Simulation summary

| Formula | Space group | Functional | net spin moment [μ_B/atom] |
|---|---|---|---|
| Na₂LiNp₃S₆ | C2/m | r2SCAN | 0.00 |